DFT results

rMS-RPBEl run on GaAl₃PN₂As (Pm) finished: mixing enthalpy with respect to Pm GaAl₃N₃As and Pm GaAl₃P₃As = 10.44 meV per atom